DFT results

[HSE06] Sr3Ir2Ga4 in C2/m, (010)-oriented surface, 4.5 Å thick film (remark: doubtful: it includes the strain energy of another functional's geometry): E_surf = 0.76 J m-2
[MACE-MPA-0 (machine-learned potential)] MnFe2Ga in Fm-3m, (110)-oriented surface, 6.0 Å thick film (remark: not the ground state): E_surf = 1.93 J m-2
[MS-B86bl] La2PdSi3 in P6/mmm, substitutional As on the Si site, 1 in every 12 substituted (remark: doubtful: it includes the strain energy of another functional's geometry): substitution energy E_sub = -0.39 eV
[r2SCAN] V7Si in I4/mmm: formation energy per atom = -0.20 eV/atom
[PBEsol] CdHgS2 in P3m1, Cl substituting for S (next to 4 Cd), 1 in 16: substitution energy E_sub = 0.18 eV
[HSE06] Cu2InSb in Pmc21: mean atomic volume = 18.8 Å3/atom
[PBEsol] GaAl4N5 in I4/m, (110) surface, 4.6 Å film: theoretical energy gap = 1.42 eV
[TASK] IrCu3 in P63/mmc, (10-10)-oriented surface, 13.4 Å thick film: DOS within ~0.2 eV of EF = 0.868 states/eV per atom
[MS-PBEl] FrLiPo in P4/nmm, neutral Cu interstitial defect, simulation box of 24 atoms: total spin magnetic moment of the cell = 0.927 μB, largest on-site spin moment = 0.225 μB
[HSE06] Ca6MoWO12 in R-3: mean atomic volume = 13.9 Å3/atom
[MS0] NbCo4Al in F-43m, substitutional Ge on the Al site, 1 in every 4 substituted: DOS within ~0.4 eV of EF = 0.600 states/eV per atom, spin polarization near the Fermi level = 12.67 %, total spin magnetic moment of the cell = 16.5 μB, largest on-site spin moment = 1.163 μB
[PBEsol] Tl2ReCl2Br4 in C2/m, (110)-oriented surface, 5.7 Å thick film (remark: not the ground state): E_surf = 0.04 J m-2
[PET-OMat-S (machine-learned potential)] Nb4Co2Ag in Cmmm: mean atomic volume = 15.8 Å3/atom
[HSE06] Cd2Zn4S5Se in Cm, neutral Zn-on-Cd antisite defect (next to 4 S), 36-atom supercell, referenced to the pure elements: E_form = -0.45 eV
[BLYP] BiTaO4 in P-1 (remark: doubtful: it includes the strain energy of another functional's geometry): formation energy per atom = -2.28 eV/atom
[PBEsol] Mg3PdIn, (001)-oriented slab, thickness t ≈ 9 Å (ordered-cell indices) (remark: doubtful): DOS within ~0.2 eV of EF = 0.578 states/eV per atom